r2SCAN, from the optical spectrum run on SrCa7Pd2 (C2/m) finished: plasma energy of the free electrons = 2.55 eV
r2SCAN+rVV10, from the optical spectrum run on LiNiN (P4/mmm) finished: plasma energy of the free electrons = 3.11 eV
r2SCAN, from the optical spectrum run on SrNiGe2 (Cmcm) finished: plasma energy of the free electrons = 4.55 eV
r2SCAN+rVV10, from the optical spectrum run on Hg2AuSbF6 (R-3) finished: plasma energy of the free electrons = 5.36 eV
r2SCAN+rVV10, from the optical spectrum run on TaHg2In3Se2 (P-6m2) finished: plasma energy of the free electrons = 4.49 eV
r2SCAN+rVV10, from the optical spectrum run on KC8 (potassium graphitide) (R3m) finished: plasma energy of the free electrons = 4.10 eV; vs lab value: KC8 (Fddd): plasma energy = 5.8 eV (unscreened, graphite intercalation compound, EELS)
PBEsol, from the optical spectrum run on BaNiBeP2 (I-4m2), wavelength: 800, thickness: 10 finished: plasma energy of the free electrons = 4.18 eV
r2SCAN, from the optical spectrum run on MgPt4Ga4 (R-3m) finished: plasma energy of the free electrons = 5.76 eV
PBEsol, from the optical spectrum run on BaRe2P2 (I4/mmm), wavelength: 532, thickness: 10 finished: plasma energy of the free electrons = 4.45 eV
r2SCAN, from the optical spectrum run on In4SiP (P-3m1) finished: plasma energy of the free electrons = 5.73 eV
r2SCAN, from the optical spectrum run on PtZnGe (F-43m) finished: plasma energy of the free electrons = 7.91 eV
r2SCAN, from the optical spectrum run on YBiTe (P4/nmm) finished: plasma energy of the free electrons = 4.54 eV